Calculated properties

H3PO4-mediated Si–N bond breaking with H3O⁺ participation in the Si(NHSiH3)3-NH2 cluster model of SiN_x in aqueous media, reactants plus 3 explicit H2O, preformed etchant complex conc. 1 M, associative mechanism | ωB97M-V/SMD//B3LYP-D4 (remark: this method missed its lab check; ωB97M-V's Si-N barriers are far below those from measured etch rates) | gas-phase electronic part of the Gibbs energy barrier at 25 °C: 25.3 kJ/mol | continuum solvation part of the Gibbs energy barrier at 25 °C: 10.3 kJ/mol | zero-point part of the Gibbs energy barrier at 25 °C: -14.9 kJ/mol | thermal enthalpy part of the Gibbs energy barrier at 25 °C: 3.2 kJ/mol | entropic (-TΔS) part of the Gibbs energy barrier at 25 °C: -7.6 kJ/mol
acid attack by aqueous H3O⁺ on the silicon nitride model cluster Si(NHSiH3)2(NH2)-NH2 with hydrolysis of its Si–N bond, with 3 extra explicit water molecules and 1 M etchant, via an associative route | ωB97M-V/SMD//B3LYP-D4 (remark: this method missed its lab check; the vibrations don't confirm a saddle; ωB97M-V's Si-N barriers are far below those from measured etch rates) | gas-phase electronic part of the Gibbs energy barrier at 25 °C: 49.2 kJ/mol | continuum solvation part of the Gibbs energy barrier at 25 °C: -36.1 kJ/mol | zero-point part of the Gibbs energy barrier at 25 °C: 3.9 kJ/mol | thermal enthalpy part of the Gibbs energy barrier at 25 °C: -2.8 kJ/mol | entropic (-TΔS) part of the Gibbs energy barrier at 25 °C: 7.0 kJ/mol
aqueous cleavage of the Si-O bond of SiF3-OAs(OH)2 (a cluster model of arsenic-doped oxide) by acid hydrolysis with H3O⁺, with 3 extra explicit water molecules and 1 M etchant, via an associative route | ωB97M-V/SMD//B3LYP-D4 (remark: this method missed its lab check; probably too high, as the hydronium must stay beside the bond) | gas-phase electronic part of the Gibbs energy barrier at 25 °C: 11.7 kJ/mol | continuum solvation part of the Gibbs energy barrier at 25 °C: -29.4 kJ/mol | zero-point part of the Gibbs energy barrier at 25 °C: 11.4 kJ/mol | thermal enthalpy part of the Gibbs energy barrier at 25 °C: -9.9 kJ/mol | entropic (-TΔS) part of the Gibbs energy barrier at 25 °C: 75.2 kJ/mol
aqueous oxidation of the Si-Si bond of SiH-Si at a corner of a ten-atom cage cut from silicon and capped with H, as on a (111) face (a cluster model of silicon) by H2O2, microsolvated by 3 additional waters, 1 mol/L etchant, concerted oxidation | ωB97M-V/SMD//B3LYP-D4 (remark: this method missed its lab check) | gas-phase electronic part of the Gibbs energy barrier at 25 °C: 43.1 kJ/mol | continuum solvation part of the Gibbs energy barrier at 25 °C: 22.8 kJ/mol | zero-point part of the Gibbs energy barrier at 25 °C: -0.6 kJ/mol | thermal enthalpy part of the Gibbs energy barrier at 25 °C: -0.2 kJ/mol | entropic (-TΔS) part of the Gibbs energy barrier at 25 °C: 55.9 kJ/mol